Calculated properties

Cr2Al9 [P21/c] by DFT (r2SCAN) => mean distance d_avg of the 9 nearest atoms from the Cr site 2.637 Å